Within DFT-r2SCAN, a neutral missing Ge atom (site 3 of 3) in Ge₇SeTe₆ (No. 146) (28-atom cell) is found to have a computed largest gap near E_F of 0.789 eV and a computed electronic gap between occupied and empty levels of 0.000 eV. Hf3S4Se2 (P-3m1) was studied in DFT (LDA), where its computed largest gap near E_F equals 0.345 eV and its computed electronic gap between occupied and empty levels equals 0.345 eV. AlAs₃Ga₂ (No. 156) was studied in DFT-PBEsol, where its computed largest gap near E_F equals 0.704 eV and its computed electronic gap between occupied and empty levels equals 0.704 eV. Within PBE0, SnGeSSe (R3m) is found to have a computed largest gap near E_F of 1.252 eV and a computed electronic gap between occupied and empty levels of 1.252 eV. Within HSEsol, P replacing Se in HfS₃SeZr (No. 156) (1 in 4) is found to have a computed largest gap near E_F of 0.579 eV and a computed electronic gap between occupied and empty levels of 0.000 eV. Within DFT-PBEsol, S replacing N (site 3 of 5) in B₆N₅P (No. 8) (1 in 15) is found to have a computed largest gap near E_F of 0.707 eV and a computed electronic gap between occupied and empty levels of 0.000 eV. A neutral Li-on-Br antisite in LiBr (I4/mmm) (under +2% of biaxial strain in the (001) plane, 32-atom cell) was studied in DFT-PBE, where its computed largest gap near E_F equals 3.016 eV and its computed electronic gap between occupied and empty levels equals 1.895 eV. Measurements on undoped LiBr (NaCl structure, Fm-3m) find a band gap of 7.6 eV. Within HSE06@PBE, a neutral missing O atom in calcium selenate (No. 88) (24-atom cell) is found to have a computed largest gap near E_F of 4.695 eV and a computed electronic gap between occupied and empty levels of 4.695 eV. Within DFT-PBEsol, Sb substituting for Sn in SnGeSiN4 (Cm) (1 in 4) is found to have a computed largest gap near E_F of 0.969 eV and a computed electronic gap between occupied and empty levels of 0.000 eV. Within DFT-PBEsol, a neutral Ti-on-Si antisite defect (site 2 of 2) in O₈Si₃Ti (No. 65) (24-atom cell) is found to have a computed largest gap near E_F of 1.673 eV and a computed electronic gap between occupied and empty levels of 1.673 eV. Ba replacing Sr in B₄S₇Sr (No. 31) (1 in 4) was studied in DFT-HSE06, where its computed largest gap near E_F equals 3.722 eV and its computed electronic gap between occupied and empty levels equals 3.722 eV. A neutral Pt-on-Ti antisite defect in Pt₂Sn₂TiZr (No. 160) (24-atom cell) was studied in DFT-PBEsol, where its computed largest gap near E_F equals 0.429 eV and its computed electronic gap between occupied and empty levels equals 0.000 eV. Within HSE06@PBE, a neutral Sn-on-Si antisite defect (site 3 of 4) in GeN₈Si₄Sn (No. 6) (28-atom cell) is found to have a computed largest gap near E_F of 3.925 eV and a computed electronic gap between occupied and empty levels of 3.925 eV. Within HSE06+D3(BJ)-ATM, CaClF (No. 194) is found to have a computed largest gap near E_F of 7.142 eV and a computed electronic gap between occupied and empty levels of 7.142 eV. A neutral Cd-on-Mg antisite in MgCdZnO3 (P3m1) (24-atom cell) was studied in DFT (LDA), where its computed largest gap near E_F equals 0.241 eV and its computed electronic gap between occupied and empty levels equals 0.241 eV. Within GLLB-SC, Ge₂PbSeTe₂ (No. 156) is found to have a computed largest gap near E_F of 1.150 eV and a computed electronic gap between occupied and empty levels of 1.150 eV.